BCl2(a) → BCl(a) + Cl(a) on the Mo(111) facet was studied in RPBE//rev-vdW-DF2 (remark: not checked against measurements), where its reaction energy at infinite separation of the adsorbed species equals -1.26 eV.
Within hybrid DFT (HSE06), vacant O site near the boundary between non-crystalline HfO2 and non-crystalline InGaZn4O7 (1.0 Å into the amorphous HfO2 from interface 1, total charge +2, reaction: H in the O vacancy + H on a nearby anion → the vacancy + H2) (remark: one path at one site in one model; an end point may not be fully relaxed; not checked against measurements) is found to have a ΔE‡ (forward) of 0.40 eV, a reverse barrier of 0.13 eV and a ΔE_rxn of 0.26 eV.
the pre-reaction complex of the gas-phase protolysis MoF6 + (CH3)3CNH2 → Mo((CH3)3CNH)F5 + HF (spin-zero state) was studied in r2SCAN-D4//ωB97X-D3(BJ) (remark: not checked against measurements), where its enthalpy at 298 K with respect to the infinitely separated reactants equals -63.6 kJ/mol.
Within ωB97M-V//ωB97X-D3(BJ), the gas-phase dissociation Ta(NtBu)Br⁻ → Ta(NtBu) + Br⁻ (remark: not checked against measurements) is found to have a fragmentation energy at 0 K of 2.39 eV.